First-principles data

Y3CuO (Cmcm), (100) surface, 3.6 Å film / BEEF-vdW / work function 3.01 eV